First-principles data

DFT-r2SCAN run on LiTa6O6 (P4/mmm) finished: computed bandgap energy = 0.00 eV